Computed values

- orthorhombic Ti₂TaPd₃Ge₃ in No. 38, +3% (100) biaxial strain: DFT-r2SCAN computed energy band gap 0.00 eV
- cubic ZnS, +0.75% axial strain in the [111] direction: HSE06@PBE computed energy band gap 3.36 eV [expt.: unstrained ZnS (cubic, F-43m): band gap = 3.8 eV (single crystal)]
- cubic TaMnCoAl in No. 216, +0.75% axial strain in the [110] direction: DFT-r2SCAN computed energy band gap 0.37 eV
- trigonal MgHg₂S₂Se in No. 156, under 2 GPa pressure: DFT-PBE computed energy band gap 0.00 eV
- monoclinic NaAuBr₃ in No. 12, [001]–[010] shear strain: +3.38%: DFT-PBE computed energy band gap 0.32 eV
- trigonal TiSiC₂ in No. 156, +2.4% (0001) biaxial strain: DFT-PBE computed energy band gap 1.22 eV
- cubic Ba₂AlTaO₆ in No. 225: GW (G0W0 from PBE) computed energy band gap 5.23 eV
- rhombohedral SnAl₂GeO₆ in No. 146, +2.4% (0001) biaxial strain: DFT-PBEsol computed energy band gap 1.21 eV
- rhombohedral CaHgF₂I₂ in No. 166: PBE0@PBE computed energy band gap 4.43 eV
- wurtzite ZnSe, +3% (0001) biaxial strain: HSE06@PBE computed energy band gap 2.16 eV [expt.: unstrained ZnSe (wurtzite, P63mc): band gap = 2.83 eV]
- β-K2SO4-type Ba₂SiO₄, under 2 GPa pressure: HSE06@PBE computed energy band gap 6.65 eV
- orthorhombic perovskite BaTiO₃, -1.5% axial strain in the [010] direction: r2SCAN0 computed energy band gap 4.59 eV [expt.: unstrained BaTiO3 (phase not stated): band gap = 3.41 eV (polycrystal, thermal gap extrapolated to 0 K from high-temperature redox enthalpies, high-temperature equilibrium conductivity)]
- trigonal GeC₄Si₃ in No. 156, under 10 GPa pressure: RPBE+D3(BJ) computed energy band gap 1.34 eV
- In₃Se₂S, two-dimensional structure: DFT-r2SCAN computed energy band gap 1.88 eV
- monoclinic Ga₅AlP₅As in No. 8: HSE06@PBE computed energy band gap 1.22 eV
- Tl₂ClI, two-dimensional structure, +1.5% equibiaxial in-plane strain: DFT-PBEsol computed energy band gap 2.32 eV